First-principles data

Compound  System  Method  Remark  Result
glassy Ga2O3  O atom (bonded to 3 Ga; 2.84 Å from the defect) at interstitial H (charge -1; as H on metal; nearest metals Ga at 1.6 Å, Ga at 1.8 Å, Ga at 3.3 Å, Ga at 3.3 Å and Ga at 3.4 Å)  HSE06 on r²SCAN geometries  such values missed their lab check; a learned potential made the glass; usually not the lowest form at this charge  ¹⁷O C_Q 5.45 MHz
amorphous In-Zn oxide (In:Zn = 1:1)  O atom (bonded to 1 In and 2 Zn; 3.15 Å from the defect) at an O vacancy holding one H (charge -1; as H on metal; the missing O was bonded to 1 In and 2 Zn; nearest metals Zn at 1.8 Å, In at 2.4 Å, Zn at 2.4 Å, In at 3.4 Å and Zn at 3.7 Å)  HSE06 on r²SCAN geometries  such values missed their lab check; a learned potential made the glass; it may ionize in a larger cell; metals trap two of the electrons, and in HSE06 such forms are almost never as stable as charge +1  ¹⁷O C_Q 4.74 MHz
a-In-Ga-O (cation ratio In:Ga = 3:1)  O atom (bonded to 3 In; to 4 In without the defect; 2.94 Å from the defect) at an O vacancy holding one H (charge +1; as H on metal; the missing O was bonded to 4 In; nearest metals In at 2.2 Å, In at 2.3 Å, In at 2.3 Å, In at 2.4 Å and In at 3.6 Å)  r2SCAN  such values missed their lab check; a learned potential made the glass  ¹⁷O C_Q 4.67 MHz; EFG tensor asymmetry 0.13
a-In-Ga-O (cation ratio In:Ga = 1:1)  O atom (neighbours Ga at 1.83 Å (which has 4 O), Ga at 1.94 Å (4 O), In at 2.08 Å (5 O); 2.47 Å from the defect) at interstitial H (charge -1; as H on metal; nearest metals Ga at 1.6 Å, In at 2.0 Å, Ga at 2.7 Å, In at 2.7 Å and Ga at 3.3 Å)  r2SCAN  such values missed their lab check; a learned potential made the glass; usually not the lowest form at this charge  ¹⁷O C_Q 5.52 MHz; EFG tensor asymmetry 0.13
a-In-Ga-O (cation ratio In:Ga = 1:2)  O atom (bonded to 1 In and 2 Ga at 1.83 to 2.09 Å) (the highest in coupling of 3 such), pristine structure from quench run 6  HSE06 on r²SCAN geometries  such values missed their lab check; a learned potential made the glass  ¹⁷O C_Q 6.08 MHz
a-In-Zn-O (cation ratio In:Zn = 1:3)  O atom (bonded to 1 In and 3 Zn; 3.49 Å from the defect) at an O vacancy (charge 0; the missing O was bonded to 2 In and 1 Zn; nearest metals In at 2.0 Å, In at 2.1 Å, Zn at 2.6 Å, Zn at 2.8 Å and Zn at 3.4 Å)  LAK on r²SCAN geometries  such values missed their lab check; a learned potential made the glass; it may ionize in a larger cell; the sign means little, as η is near 1  ¹⁷O C_Q 2.12 MHz
amorphous Ga-Zn oxide (Ga:Zn = 2:1)  O atom (bonded to 3 Ga; 1.72 Å from the defect) at interstitial H (charge +1; as a hydroxyl; nearest metals Ga at 2.4 Å, Ga at 2.5 Å, Zn at 2.5 Å, Ga at 2.6 Å and Ga at 3.4 Å)  HSE06 on r²SCAN geometries  such values missed their lab check; a learned potential made the glass; includes a lasting rearrangement of the glass  ¹⁷O C_Q -5.21 MHz
a-Ga-Zn-O (cation ratio Ga:Zn = 5:1)  O atom (bonded to 3 Ga; 3.84 Å from the defect) at an O vacancy (charge +2; the missing O was bonded to 3 Ga; nearest metals Ga at 2.0 Å, Ga at 2.1 Å, Ga at 2.7 Å, Ga at 2.9 Å and Ga at 3.3 Å)  HSE06 on r²SCAN geometries  such values missed their lab check; a learned potential made the glass; includes a lasting rearrangement of the glass  ¹⁷O C_Q 5.40 MHz